Simulation summary

r2SCAN meta-GGA predicts that Pd₁₄PtCu in Amm2, No. 38 has a bare plasma frequency ω_pl of 4.71 eV, a v_F,rms of 3.23 ×10⁵ m/s, a resistivity–mean free path product (ρλ) of 9.14 ×10⁻¹⁶ Ω m², a minimum plasma frequency of 4.19 eV, a max. plasma freq. of 5.02 eV and a resistivity–mean free path product along the best axis of 8.36 ×10⁻¹⁶ Ω m².
r2SCAN meta-GGA gives Co₅Ir₄ in I4/mmm, No. 139 a mean interband ε″ (800–2500 nm) of 65.
r2SCAN meta-GGA predicts that LaScPd₂Zn₂ in P-3m1, No. 164 has an average volume per atom of 19.8 Å³ per atom.
r2SCAN+U gives double perovskite Tb₂NiMnO₆ a valence-band hole effective mass at an angle of 3° to the reciprocal axis c* of 1.3 m_0, a b-axis hole effective mass of 2.5 m_0 and a hole mass 3° off the a-axis of 3.0 m_0.
r2SCAN meta-GGA predicts that LiVO₂F₂ in P2₁/m, No. 11 has an average volume per atom of 10.9 Å³ per atom.
r2SCAN meta-GGA predicts that V2Rh6Ir in C2/m has an average volume per atom of 13.6 Å³ per atom.
r2SCAN meta-GGA predicts that ZrV₄W in F-43m, No. 216 has an ε_2^inter(3 eV) of 17 and an ε_2^inter(5 eV) of 14.
r2SCAN+rVV10 predicts that RbGdBeSe3 in Cmcm has a spacing between the uppermost valence band and the next one of like spin of 0.00 eV.
r2SCAN meta-GGA predicts that Nd₂MgCu₂ in P4/mbm, No. 127 has an ε_2^inter(3 eV) of 11 and an ε_2^inter(5 eV) of 5.8.
HSE06 hybrid DFT predicts that Cr₄V₂O₉ in P-3c1, No. 165 has a calculated lowest direct bandgap of 2.94 eV.
r2SCAN+U gives LiPbCrO₄ in Imma, No. 74 a modulus of the Cr atomic spin moment with SO coupling of 2.44 μB.
r2SCAN+U gives BaFe2IrO6(O2) in C2/m an electron occupation of the 2p subshell per oxygen atom of 4.9 and a centroid of the occupied O 2p PDOS (E_F = 0) of -3.79 eV.
r2SCAN meta-GGA predicts that Hf₄C₂AsS in P-6m2, No. 187 has a shear modulus of 125 GPa, a modulus of elasticity in tension of 305 GPa, a Poisson's ratio σ of 0.22, a ρ of 11.4 g/cc, a bulk modulus −V(∂P/∂V) of 181 GPa and a universal anisotropy factor A_U of 0.15.
r2SCAN meta-GGA predicts that Sr₄IrAu in P4/mmm, No. 123 has a Sr 4d partial density of states at the Fermi level per eV per Sr atom of 0.12, an Ir 5d partial density of states at the Fermi level per eV per Ir atom of 0.058 and an Au 5d partial density of states at the Fermi level per eV per Au atom of 0.006.
r2SCAN meta-GGA gives La₄GaSn₃ in Pmm2, No. 25 a formation energy per atom of -0.87 eV/atom.
r2SCAN meta-GGA predicts that PdSi₃As₂ in P1, No. 1 has an electronic DOS at the Fermi energy of 0.016 per eV per atom.